Simulation summary

Within mBEEF, Bi(Se) (site 2 of 3) in triclinic Rb₂Sb₂SSe₃ [P1] (1 out of 12) is found to have a cell spin magnetic moment of 1.001 Bohr magnetons and a highest spin magnetic moment among all atomic sites of 0.322 Bohr magnetons. A neutral F vacancy in Li4HF3 [Pm-3m] (32-atom cell) was studied in PBEsol, where its cell spin magnetic moment equals 1 Bohr magnetons and its highest spin magnetic moment among all atomic sites equals 0.017 Bohr magnetons. Within r2SCAN+rVV10, neutral Pt(Co) (site 2 of 2) in tetragonal Al₅Ni₂PtCo₂ [P4mm] (periodic cell with 40 atoms) (remark: doubtful) is found to have a cell spin magnetic moment of 3.585 Bohr magnetons. A neutral O vacancy (2-fold site) in BaTa2O6 [P4/mmm] (36-atom cell) was studied in TASK (remark: doubtful: the moment doesn't fit the electron count, so bands are partly filled on this k-mesh), where its cell spin magnetic moment equals 1.555 Bohr magnetons and its highest spin magnetic moment among all atomic sites equals 0.268 Bohr magnetons. Al substituting for Ge (site 1 of 3) in CaGe3S4 [Pm] (8.33% Al) was studied in rVV10 (remark: doubtful), where its cell spin magnetic moment equals 0.333 Bohr magnetons and its highest spin magnetic moment among all atomic sites equals 0.041 Bohr magnetons. Na(Sr) in cubic perovskite FeSrO₃ (1 out of 7) was studied in HISS, where its cell spin magnetic moment equals 27 Bohr magnetons and its highest spin magnetic moment among all atomic sites equals 3.659 Bohr magnetons. Within AM05, Ta(Mo) in wolframite-type MoNiO₄ (1 out of 4) (remark: doubtful) is found to have a cell spin magnetic moment of 7.072 Bohr magnetons. Te(Ta) in trirutile Ta₂ZnO₆ (1 out of 8) was studied in TASK, where its cell spin magnetic moment equals 0.992 Bohr magnetons and its highest spin magnetic moment among all atomic sites equals 0.219 Bohr magnetons.